First-principles data

According to r2SCAN, K2HgTe (Fm-3m, no. 225) has an average volume per atom of 35.7 Å^3/atom.

According to HSE06, NaAg2PO4 (I-42m, no. 121) has an average volume per atom of 13.6 Å^3/atom.